r2SCAN predicts that Mg₂NiRhSb₂ (P4̄m2) has a mean atomic volume of 19 A^3/atom.

r2SCAN+rVV10 gives CsPrTeBr2 (Pnma) a mean atomic volume of 39 A^3/atom.